Simulation summary

At the r2SCAN level, CaPdCd2 in Pnma shows a magnetic moment of 0.00 Bohr magnetons per atom.
According to r2SCAN+rVV10, silver tetrafluoroaurate in C2/m has a formation energy per atom of -1.27 eV per atom.
At the r2SCAN level, TaMoTc2 in Fm-3m shows an average volume per atom of 15.5 Å^3/atom.
At the PBEsol level, YTi3B2 in P6/mmm shows a calculated electronic band gap of 0.00 eV.
According to r2SCAN+rVV10, Cs2Hg3Sn2S8 in P-1 has a maximum eigenvalue of the hole effective-mass tensor of 7.37 m0, a vertical energy spacing from the valence band edge to the next band below of 0.19 eV, a minimum energy separation to the next conduction band for states near the CBM of 0.60 eV and a minimum VB1–VB2 splitting over states near the VBM of 0.03 eV.
At the PBEsol level, Li7Zn5Ge3 in P-43m (wavelength: 633, thickness: 10) shows a CIE 1976 colour parameter b* of -21, a metric chroma (C*) of 21, an α_sol (flat surface) of 44 %, a visible light transmittance of a film 10 nm thick of 52 %, a width of the hyperbolic energy window of 0.00 eV and a 633 nm reflectivity contrast between light polarizations of 0 points.
According to r2SCAN, BaSrNp2N6 in I222 has a density ρ of 8.43 g/cm³, an energy relative to the most stable decomposition products of 18 meV/atom and a cohesive energy per atom of 5.29 eV per atom.
According to r2SCAN, Ca2Pt2Hg in Immm has a ρ(300 K) of 13.2 μΩ·cm.